DFT results

When the Ge3C(11-20) surface (P3m1) (3.6 Å thick) is calculated with DFT (LDA), the N(E) within ~0.2 eV of EF is 0.164 states/eV per atom. When L21 LuAu2In is calculated with WC, the N(E) within ~0.4 eV of EF is 0.373 states/eV per atom. We ran DFT (r2SCAN) on Ti substituting for Zr (site 1 of 2) in Zr4WC5 (R-3m) (1 in 16) (remark: doubtful: it includes the strain energy of another functional's geometry) and found that its substitution energy is 0.27 eV. We ran DFT (LDA) on CsCl (Pm-3m) and found that its relative permittivity εr (electronic contribution, averaged over directions) is 3.164, its long-wavelength index of refraction (isotropic average) is 1.779 and its linear birefringence (e-ray index minus o-ray index) is 0.000. Measurements on it find an electronic permittivity of 2.62 (square of refractive index) and a refractive index of 1.62 (single crystal, long-wavelength electronic limit n_inf, extrapolated). When the IrAl3(111) surface (Pm-3m) (11.1 Å thick) is calculated with DFT (r2SCAN) (remark: doubtful: the k-mesh, or the interpolation on it, may be too coarse), the N(E) within ~0.2 eV of EF is 0.338 states/eV per atom. When the (110) surface of fluorite-type SrCl2 (Fm-3m) (22.0 Å film) is calculated with DFT-PBE, the valence band maximum below the vacuum level is 6.01 eV. We ran DFT-PBEsol on a neutral indium vacancy (V_In) (site 2 of 2) in InGaAlN3 (P3m1) (36 atoms per supercell) (remark: doubtful: the moment doesn't fit the electron count, so bands are partly filled on this k-mesh) and found that its total magnetization of the cell is 2.745 μB and its maximum atom-resolved spin moment is 0.488 μB. When a 2D sheet of WSTe (Cm) (thickness of 2 layers) is calculated with PET-OMAD-S+D3(BJ) (machine-learned potential), the energy of cleavage is 0.87 J m-2.